First-principles data

ordered GaTe0.5Se0.5 in #156 was studied in PBE+D3(BJ), where its lowest zone-center optical phonon frequency (negative if imaginary) equals 19.82 cm⁻¹.